Computed values

* Ga3In2Sb5 in #22, selenium replacing antimony (SeSb) (next to 4 In and 2 Sb), 1 in 15: r2SCAN meta-GGA substitutional energy -0.8 eV
* Ba3Cl2Si in #71, sulfur replacing chlorine (SCl), 1 in 10: PET-MAD-S 1.6 (machine-learned potential) substitutional energy 0.0 eV
* Sc4Zn in #139, lithium replacing zinc (LiZn), 1 in 5: HSE06 hybrid DFT substitutional energy 1.0 eV
* CaInMgSc in #216, hafnium replacing scandium (HfSc), 1 in 8: r2SCAN meta-GGA substitutional energy 1.2 eV
* AgO3Pd in #65, sulfur replacing oxygen (SO) (3-fold site), 1 in 18: MACE-MPA-0 (machine-learned potential) substitutional energy 0.9 eV
* Sn2S3Te in P3m1, Bi substituting for Te, 1 in 4: r2SCAN+D3(BJ) substitutional energy 0.2 eV
* tetragonal barium dioxide, beryllium replacing oxygen (BeO), 1 in 32: r2SCAN meta-GGA substitutional energy 2.9 eV
* MgO3Zn2 in #156, gallium replacing zinc (GaZn) (site 4 of 4), 1 in 16: vdW-DF3-opt2 (remark: doubtful) substitutional energy -0.1 eV